DFT results

## MgInAlO4 (R3m)
r2SCAN+rVV10 results
CBM effective mass: 0.33 m_e

## KIrS2 (P-3m1)
r2SCAN results
CBM effective mass: 0.45 m_e